2-atom iridium nucleus on the clean α-Al$_2$O$_3$(0001) surface, most stable configuration found, no reaction with the surface by DFT-PBEsol (remark: the same calculation in r2SCAN+rVV10 missed its lab check; the flat form isn't level) -> E$_b$/n relative to isolated adatoms (positive = attractive) 1.77 eV, reaction energy for cluster(N) → cluster(N−1) + isolated adatom, all adsorbed 3.53 eV, E$_{form}$ per atom (vs. bulk metal) 4.09 eV, energy released per atom on forming the adsorbed cluster from free gas-phase atoms (positive if exothermic) 4.29 eV
Ti_2 cluster supported on a WSe$_2$ monolayer, most stable configuration found, no reaction with the surface by DFT-PBEsol (remark: the same calculation in r2SCAN+rVV10 missed its lab check) -> E$_b$/n relative to isolated adatoms (positive = attractive) 0.73 eV, reaction energy for cluster(N) → cluster(N−1) + isolated adatom, all adsorbed 1.46 eV, E$_{form}$ per atom (vs. bulk metal) 2.99 eV, energy released per atom on forming the adsorbed cluster from free gas-phase atoms (positive if exothermic) 2.83 eV
Sn_3 on clean Ta-terminated θ-TaN(0001), most stable configuration found, no reaction with the surface by DFT-PBEsol (remark: the same calculation in r2SCAN+rVV10 missed its lab check) -> E$_b$/n relative to isolated adatoms (positive = attractive) 0.25 eV, reaction energy for cluster(N) → cluster(N−1) + isolated adatom, all adsorbed 0.38 eV
a 3-atom Ta cluster on W(110), lowest form found, unreacted with the surface by DFT-PBEsol (remark: the same calculation in r2SCAN+rVV10 missed its lab check) -> E$_b$/n relative to isolated adatoms (positive = attractive) 0.45 eV, reaction energy for cluster(N) → cluster(N−1) + isolated adatom, all adsorbed 0.87 eV, E$_{form}$ per atom (vs. bulk metal) 0.54 eV, energy released per atom on forming the adsorbed cluster from free gas-phase atoms (positive if exothermic) 8.39 eV
a 2-atom Co cluster on Ru(0001), with a full layer of H in fcc hollows, lowest form found, including any reaction with the surface by RPBE (remark: the same calculation in r2SCAN+rVV10 missed its lab check; it reacts with the surface, and a lower structure may well be missing) -> E$_b$/n relative to isolated adatoms (positive = attractive) 0.71 eV, E$_{form}$ per atom (vs. bulk metal) 1.12 eV, energy released per atom on forming the adsorbed cluster from free gas-phase atoms (positive if exothermic) 3.24 eV
Ta_2 cluster supported on a MoS$_2$ monolayer, most stable configuration found, no reaction with the surface by HSE06+D3(BJ)//r2SCAN+rVV10 (remark: the same calculation in r2SCAN+rVV10 missed its lab check; a much lower form may have been missed; rests on an intact structure that is metastable against reacting with the surface) -> E$_b$/n relative to isolated adatoms (positive = attractive) 0.78 eV, reaction energy for cluster(N) → cluster(N−1) + isolated adatom, all adsorbed 1.56 eV, energy released per atom on forming the adsorbed cluster from free gas-phase atoms (positive if exothermic) 3.83 eV
4-atom tantalum cluster on the (100) surface of copper, most stable configuration found, no reaction with the surface by r2SCAN+rVV10 (remark: this method missed its lab check) -> E$_b$/n relative to isolated adatoms (positive = attractive) 1.84 eV, reaction energy for cluster(N) → cluster(N−1) + isolated adatom, all adsorbed 2.77 eV, E$_{form}$ per atom (vs. bulk metal) 1.87 eV, energy released per atom on forming the adsorbed cluster from free gas-phase atoms (positive if exothermic) 6.44 eV, E_2 + E_2 − E$_N$ (adsorbed clusters, N the total number of atoms) 3.04 eV
3-atom molybdenum cluster on the (111) surface of silver, most stable configuration found, no reaction with the surface by DFT-PBEsol (remark: the same calculation in r2SCAN+rVV10 missed its lab check) -> E$_b$/n relative to isolated adatoms (positive = attractive) 2.19 eV, reaction energy for cluster(N) → cluster(N−1) + isolated adatom, all adsorbed 2.82 eV, E$_{form}$ per atom (vs. bulk metal) 2.69 eV, energy released per atom on forming the adsorbed cluster from free gas-phase atoms (positive if exothermic) 4.43 eV
a 4-atom Mn cluster on TiN(111), with a full layer of NH in the places of the next N, lowest form found, unreacted with the surface by DFT-PBEsol (remark: the same calculation in r2SCAN+rVV10 missed its lab check; rests on an intact structure that is metastable against reacting with the surface; an idealized termination) -> E$_b$/n relative to isolated adatoms (positive = attractive) 0.24 eV, reaction energy for cluster(N) → cluster(N−1) + isolated adatom, all adsorbed -0.37 eV, energy released per atom on forming the adsorbed cluster from free gas-phase atoms (positive if exothermic) 3.15 eV
a 4-atom Zn cluster on Si(111), with one H on each top Si atom, lowest form found, unreacted with the surface by rev-vdW-DF2 (remark: the same calculation in r2SCAN+rVV10 missed its lab check) -> E$_b$/n relative to isolated adatoms (positive = attractive) 0.14 eV, reaction energy for cluster(N) → cluster(N−1) + isolated adatom, all adsorbed 0.30 eV, E$_{form}$ per atom (vs. bulk metal) 0.86 eV, energy released per atom on forming the adsorbed cluster from free gas-phase atoms (positive if exothermic) 0.25 eV, E_2 + E_2 − E$_N$ (adsorbed clusters, N the total number of atoms) 0.47 eV
Pt_3 cluster supported on a WS$_2$ monolayer, most stable configuration found, no reaction with the surface by rev-vdW-DF2 (remark: the same calculation in r2SCAN+rVV10 missed its lab check) -> E$_b$/n relative to isolated adatoms (positive = attractive) 0.76 eV, reaction energy for cluster(N) → cluster(N−1) + isolated adatom, all adsorbed 1.77 eV, E$_{form}$ per atom (vs. bulk metal) 2.35 eV
a 6-atom Cu cluster on β-Si3N4(0001) with 6.0 Si-H and 6.0 NH per nm², lowest form found, unreacted with the surface by rev-vdW-DF2 (remark: the same calculation in r2SCAN+rVV10 missed its lab check; rests on an intact structure that is metastable against reacting with the surface) -> E$_b$/n relative to isolated adatoms (positive = attractive) 1.55 eV, reaction energy for cluster(N) → cluster(N−1) + isolated adatom, all adsorbed 2.38 eV, E$_{form}$ per atom (vs. bulk metal) 1.46 eV, energy released per atom on forming the adsorbed cluster from free gas-phase atoms (positive if exothermic) 2.14 eV, E_4 + E_2 − E$_N$ (adsorbed clusters, N the total number of atoms) 1.78 eV, E_3 + E_3 − E$_N$ (adsorbed clusters, N the total number of atoms) 2.60 eV
Rh_2/m-HfO$_2$($\bar{1}$11) (clean surface), most stable configuration found, no reaction with the surface by r2SCAN+rVV10 (remark: this method missed its lab check; rests on an intact structure that is metastable against reacting with the surface) -> E$_b$/n relative to isolated adatoms (positive = attractive) 0.66 eV, reaction energy for cluster(N) → cluster(N−1) + isolated adatom, all adsorbed 1.32 eV
Pt_3 cluster on an h-BN monolayer, most stable configuration found, no reaction with the surface by DFT-PBEsol (remark: the same calculation in r2SCAN+rVV10 missed its lab check) -> E$_b$/n relative to isolated adatoms (positive = attractive) 1.39 eV, reaction energy for cluster(N) → cluster(N−1) + isolated adatom, all adsorbed 2.90 eV, E$_{form}$ per atom (vs. bulk metal) 2.92 eV
a 2-atom Pt cluster on bare GaAs(110), lowest form found, including any reaction with the surface by rev-vdW-DF2 (remark: the same calculation in r2SCAN+rVV10 missed its lab check; an atom lies within the surface; it reacts with the surface, and a lower structure may well be missing) -> E$_b$/n relative to isolated adatoms (positive = attractive) 0.14 eV, E$_{form}$ per atom (vs. bulk metal) 0.77 eV
2-atom ruthenium cluster on the (110) surface of tantalum, most stable configuration found, no reaction with the surface by RPBE (remark: the same calculation in r2SCAN+rVV10 missed its lab check) -> E$_b$/n relative to isolated adatoms (positive = attractive) -0.14 eV, reaction energy for cluster(N) → cluster(N−1) + isolated adatom, all adsorbed -0.28 eV, E$_{form}$ per atom (vs. bulk metal) -0.29 eV, energy released per atom on forming the adsorbed cluster from free gas-phase atoms (positive if exothermic) 6.27 eV
W_6/MgO(100) (clean surface), most stable configuration found, no reaction with the surface by rev-vdW-DF2 (remark: the same calculation in r2SCAN+rVV10 missed its lab check) -> E$_b$/n relative to isolated adatoms (positive = attractive) 3.90 eV, reaction energy for cluster(N) → cluster(N−1) + isolated adatom, all adsorbed 4.99 eV, E$_{form}$ per atom (vs. bulk metal) 3.16 eV, energy released per atom on forming the adsorbed cluster from free gas-phase atoms (positive if exothermic) 5.57 eV, E_4 + E_2 − E$_N$ (adsorbed clusters, N the total number of atoms) 5.99 eV, E_3 + E_3 − E$_N$ (adsorbed clusters, N the total number of atoms) 6.60 eV
adsorbed iridium cluster of 3 atoms on the clean W-terminated WC(0001) surface, most stable configuration found, no reaction with the surface by r2SCAN+rVV10 (remark: this method missed its lab check) -> E$_b$/n relative to isolated adatoms (positive = attractive) 0.22 eV, reaction energy for cluster(N) → cluster(N−1) + isolated adatom, all adsorbed 0.64 eV, E$_{form}$ per atom (vs. bulk metal) 0.02 eV, energy released per atom on forming the adsorbed cluster from free gas-phase atoms (positive if exothermic) 7.56 eV
a 3-atom Rh cluster on Al(111), lowest form found, including any reaction with the surface by RPBE (remark: the same calculation in r2SCAN+rVV10 missed its lab check; may include a change of the surface itself; it reacts with the surface, and a lower structure may well be missing) -> E$_b$/n relative to isolated adatoms (positive = attractive) 0.74 eV, E$_{form}$ per atom (vs. bulk metal) -0.95 eV, energy released per atom on forming the adsorbed cluster from free gas-phase atoms (positive if exothermic) 5.94 eV
Cu_5/ZnO(10$\bar{1}$0) (wurtzite, bare surface), most stable configuration found, no reaction with the surface by rev-vdW-DF2 (remark: the same calculation in r2SCAN+rVV10 missed its lab check) -> E$_b$/n relative to isolated adatoms (positive = attractive) 0.82 eV, reaction energy for cluster(N) → cluster(N−1) + isolated adatom, all adsorbed 1.05 eV, E$_{form}$ per atom (vs. bulk metal) 0.99 eV, energy released per atom on forming the adsorbed cluster from free gas-phase atoms (positive if exothermic) 2.61 eV, E_3 + E_2 − E$_N$ (adsorbed clusters, N the total number of atoms) 0.94 eV
2-atom Bi cluster on bare NiSi(010), in the setting Pnma, whose b is the shortest axis, best structure found, including reacted configurations by RPBE (remark: the same calculation in r2SCAN+rVV10 missed its lab check; may include a change of the surface itself; it reacts with the surface, and a lower structure may well be missing; the thin slab distorts; the surface is metastable, as it has a lower form) -> E$_b$/n relative to isolated adatoms (positive = attractive) -0.01 eV, energy released per atom on forming the adsorbed cluster from free gas-phase atoms (positive if exothermic) 2.93 eV
2-atom Mn cluster supported on α-cristobalite SiO$_2$(101) with a single-silanol density of 4.9 nm⁻², most stable configuration found, no reaction with the surface by rev-vdW-DF2 (remark: the same calculation in r2SCAN+rVV10 missed its lab check) -> E$_b$/n relative to isolated adatoms (positive = attractive) 0.27 eV, reaction energy for cluster(N) → cluster(N−1) + isolated adatom, all adsorbed 0.53 eV, energy released per atom on forming the adsorbed cluster from free gas-phase atoms (positive if exothermic) 0.65 eV
cluster of 6 Ni atoms on the clean β-Mo$_2$N(001) surface, most stable configuration found, no reaction with the surface by RPBE (remark: the same calculation in r2SCAN+rVV10 missed its lab check) -> E$_b$/n relative to isolated adatoms (positive = attractive) 0.10 eV, reaction energy for cluster(N) → cluster(N−1) + isolated adatom, all adsorbed 0.02 eV, E$_{form}$ per atom (vs. bulk metal) 0.51 eV, energy released per atom on forming the adsorbed cluster from free gas-phase atoms (positive if exothermic) 3.62 eV, E_4 + E_2 − E$_N$ (adsorbed clusters, N the total number of atoms) 0.34 eV
6-atom silver cluster on the (111) surface of platinum, most stable configuration found, no reaction with the surface by RPBE (remark: the same calculation in r2SCAN+rVV10 missed its lab check) -> E$_b$/n relative to isolated adatoms (positive = attractive) 0.04 eV, reaction energy for cluster(N) → cluster(N−1) + isolated adatom, all adsorbed 0.08 eV, E$_{form}$ per atom (vs. bulk metal) -0.13 eV, energy released per atom on forming the adsorbed cluster from free gas-phase atoms (positive if exothermic) 2.15 eV, E_4 + E_2 − E$_N$ (adsorbed clusters, N the total number of atoms) 0.18 eV, E_3 + E_3 − E$_N$ (adsorbed clusters, N the total number of atoms) 0.14 eV